{"formula": "InGaZnO4 in the amorphous state", "case": "In atom (bonded to 5 O at 2.08 to 2.31 Å), non-defective cell, melt-quench realization 1", "xc": "LAK on r²SCAN geometries", "remark": "such values missed their lab check, which had only other elements; a learned potential made the glass", "quadrupole coupling C_Q of ¹¹⁵In [MHz]": -259}